Simulation summary

clean Si(001)-2×1, reaction B2H6(g) → BH3* + BH3* (dissociative adsorption; the two halves go to opposite ends of two neighbouring dimers) at whichever two nearby dimer atoms give the lowest path (bare Si and bare Si), 2.36 nm² cell by transition-state theory on rev-vdW-DF2//r2SCAN+rVV10 (remark: r2SCAN+rVV10 missed its lab check on barriers) -> log10 of the gas-surface reaction rate in s⁻¹ per free site at a reactant gas pressure of 1 Torr and 400 °C 2.9, log10 of the gas-surface reaction rate in s⁻¹ per free site at a reactant gas pressure of 1 Torr and 600 °C 2.8, log10 of the gas-surface reaction rate in s⁻¹ per free site at a reactant gas pressure of 1 Torr and 800 °C 2.7, log10 of the gas-surface reaction rate in s⁻¹ per free site at a reactant gas pressure of 1 Torr and 1000 °C 2.8, log₁₀ of the first-order rate constant for crossing the barrier from an intermediate, in s⁻¹, at 400 °C 8.1, log₁₀ of the first-order rate constant for crossing the barrier from an intermediate, in s⁻¹, at 600 °C 9.4